Calculated properties

| compound | space group | case | theory | ω at 50% κph accumulation [cm-1] | ω at 90% κph accumulation [cm-1] |
|---|---|---|---|---|---|
| BeCd3Te4 | P-43m, no. 215 | at T = 300 K | r2SCAN+rVV10 | 31 | 63 |
| BiBa4AsO | I4mm, no. 107 | at T = 300 K | r2SCAN+rVV10 | 27 | 242 |
| spodiosite-type Ca2PO4Cl | - | at T = 600 K | r2SCAN meta-GGA | 81 | 275 |
| lithium erbium tetraphosphate (LiErP4O12) | C2/c, no. 15 | at T = 300 K | r2SCAN meta-GGA | 53 | 210 |
| MgCaSrP2 | Cmc21, no. 36 | at T = 600 K | r2SCAN+rVV10 | 54 | 197 |
| CrSiF6 | P-1 | at 600 K | r2SCAN+U | 69 | 641 |
| Ag2AlF5 | Immm | at 300 K | r2SCAN meta-GGA | 69 | 437 |
| phosphoryl nitride (PON) | I212121, no. 24 | at T = 300 K | r2SCAN meta-GGA | 129 | 293 |
| spinel SnInCuS4 | Imma, no. 74 | at T = 300 K | r2SCAN meta-GGA | 37 | 106 |
| Al2SrAs2O7 | R32, no. 155 | at T = 300 K | r2SCAN meta-GGA | 61 | 157 |
| SnCrAgSe4 | Imma, no. 74 | at T = 600 K | r2SCAN meta-GGA | 30 | 92 |
| Ga2SeS2 | Cc | at 300 K | r2SCAN meta-GGA | 41 | 78 |